Calculated properties

Compound	Space group	System	Theory	Remark	Result
In4 Mg1 O8 Zn1	F-43m, #216	-	AM05	-	electron effective mass 0.20 electron masses
Ge4 Hf1 Si4 Ti1 Zr2	C2, #5	-	MS2	doubtful: it includes the strain energy of another functional's geometry	energy of mixing from ZrTiGe2Si2 and ZrHfGe2Si2 in the C2 structure 0.327 meV/atom
As2 B1 In2 Sb1	Cm, #8	neutral Sb antisite on the B site, supercell of 30 atoms	PBEsol	doubtful: the result may have an error that comes from the set-up or the analysis	mean outward shift of the defect site's first shell of neighbours 0.268 Å
Si4 Ta1 Ti1(110) slab	F222, #22	thickness t = 8.3 Å	PBE	-	work function 4.21 eV